Computed values

| formula | space group | system | theory | remark | surface energy [J/m²] |
|---|---|---|---|---|---|
| PbBi$_{12}$O$_{20}$ sillenite | - | (301) surface plane | r2SCAN meta-GGA | - | 0.58 |
| monoclinic Cu$_5$Al$_9$TiS$_{20}$ | C2/m, #12 | (10$\bar{1}$) surface plane | r2SCAN meta-GGA | - | 0.62 |
| Na2Li2Zn15 | R-3m | (0001) surface | r2SCAN meta-GGA | - | 0.91 |
| orthorhombic KBe$_4$AlAsP$_3$ | Imm2, #44 | (015) surface plane | r²SCAN+rVV10 | may be polar | 0.75 |
| half-Heusler LiCaP | - | (331) surface plane | r2SCAN meta-GGA | may be polar | 0.73 |
| tetragonal YSi$_3$ | I4/mmm, #139 | (100) surface plane | r2SCAN meta-GGA | - | 0.79 |
| rhombohedral CaScTaNbO$_3$N$_3$ | R3, #146 | (10$\bar{1}$7) surface plane | r2SCAN meta-GGA | may be polar | 1.61 |
| rhombohedral Si$_5$C$_6$ | R$\bar{3}$c, #167 | (12$\bar{3}$2) surface plane | r2SCAN meta-GGA | - | 2.59 |
| trigonal Sb$_2$As | P$\bar{3}$m1, #164 | (10$\bar{1}$0) surface plane | r²SCAN+rVV10 | perhaps lowered by a distortion | 0.50 |
| monoclinic Ca$_4$LuO(BO$_3$)$_3$ | Cm, #8 | (111) surface plane | r2SCAN meta-GGA | may be polar | 1.03 |
| cubic Na$_2$Sn$_2$S$_3$ | I2$_1$3, #199 | (110) surface plane | r²SCAN+rVV10 | may be polar | 0.53 |
| orthorhombic KSr$_2$Bi | Cmcm, #63 | (041) surface plane | r²SCAN+rVV10 | perhaps lowered by a distortion | 0.43 |
| tetragonal CdAs$_4$ | P4$_1$2$_1$2, #92 | (100) surface plane | r²SCAN+rVV10 | - | 0.67 |
| monoclinic BaPbLa$_2$Ga$_2$O$_8$ | P2$_1$, #4 | (011) surface plane | r2SCAN meta-GGA | - | 0.87 |
| orthorhombic FeSb$_2$ | Pnnm, #58 | (210) surface plane, spin polarisation off | DFT (PBEsol) | - | 1.25 |
| rhombohedral GeSiB$_{31}$As$_{31}$ | R3m, #160 | (11$\bar{2}$0) surface plane | r2SCAN meta-GGA | - | 1.54 |
| chalcopyrite ZnSiSb$_2$ | - | (100) surface plane | r2SCAN meta-GGA | - | 0.63 |
| orthorhombic TlPdF$_5$ | P2$_1$2$_1$2$_1$, #19 | (110) surface plane | r2SCAN meta-GGA | - | 0.19 |
| hexagonal Cu$_3$Ga | P6$_3$/mmc, #194 | (0001) surface plane | r2SCAN meta-GGA | - | 1.30 |
| r-BS | R-3m | (0001) surface | r²SCAN+rVV10 | - | 0.15 |
| rhombohedral ZnSiF$_6$ | R$\bar{3}$, #148 | (01$\bar{1}$2) surface plane | r2SCAN meta-GGA | - | 0.44 |
| cubic CuS | F$\bar{4}$3m, #216 | (110) surface plane | r2SCAN meta-GGA | - | 0.59 |
| SrAu4Zn | P-6m2 | (11-20) surface | r2SCAN meta-GGA | - | 0.80 |
| monoclinic LiZnTiVN$_4$ | Pc, #7 | (101) surface plane | r2SCAN meta-GGA | - | 1.73 |
| Cd4N2Se | I-4 | (101) surface | r2SCAN meta-GGA | - | 0.42 |
| hexagonal Li$_3$Hg$_5$Bi | P$\bar{6}$2m, #189 | (21$\bar{3}$0) surface plane | DFT (PBEsol) | - | 0.55 |
| monoclinic SrLaMnNbO$_6$ | Pc, #7 | (111) surface plane | r²SCAN+U | - | 1.18 |
| MgPtO3 | C2/m | (001) surface | r2SCAN meta-GGA | - | 0.98 |
| orthorhombic WRuP | Pnma, #62 | (111) surface plane | r2SCAN meta-GGA | - | 2.19 |
| tetragonal CsAu$_2$Cd$_2$ | I4/mmm, #139 | (112) surface plane | r²SCAN+rVV10 | - | 0.53 |
| tetragonal SrO$_2$ | I4/mmm, #139 | (001) surface plane | r2SCAN meta-GGA | - | 0.32 |
| Bi2CdSe4 | R-3m | (0001) surface | r²SCAN+D4 | - | 0.13 |